Formula; Case; Functional; Remark; Result
bond-breaking step RhCl3* → RhCl2* + Cl* on oxygen-precovered rhodium (111), 9.9 O nm⁻²; surface cell area 1.01 nm²; optB88-vdW//rev-vdW-DF2; "this method puts whole depositions too far uphill; the layer rearranges into a higher form than its reference, and a lower one may exist; the search may have missed a lower arrangement of the layer"; Δ_rE for separately adsorbed species 0.37 eV
amorphous-phase CaMgSi2O6; reaction Ca-O + HF → Ca-F + H-O of one molecule with one Ca-O bond, single typical site, bond length 2.26 Å, first shell of target Ca: 6 O, of leaving O: 1 Si and 3 Ca, angles to the bond at O: 90°, 117°, 127°; r2SCAN+rVV10; "this method missed its lab check on reaction energies; a learned potential made the glass; other bonds change too; the search is unsure in glasses with a metal; the molecule falls apart with no barrier; the attacked bond doesn't fully break; includes a lasting rearrangement of the glass"; energy of reaction from the separated gas molecule and glass, negative when energetically favored -0.13 eV